Computed values

Formula	Symmetry	System	Functional	Formation energy [eV]
CoGa2N3	P-4m2, tetragonal	neutral nitrogen vacancy (V_N), N-rich growth conditions	DFT (r2SCAN)	1.18